Calculated properties

Crystal & System & Method & Remark & Intensity-weighted centroid of the harmonic frequencies [cm-1] \\
\hline
α-cristobalite SiO2(101) with a single-silanol density of 4.9 nm⁻² & band of the bend of CH bonded to two C and Hf (the highest in wavenumber of 4 such; 2 modes per cell) at the reacting site after the step O-H* + Hf(MeCp)2Me(OMe) → O-Hf(MeCp)2Me* + MeOH, supercell cross-section 1.6 nm² & rev-vdW-DF2 & such values missed their lab check in r2SCAN+rVV10; the product may have lower forms & 1224 \\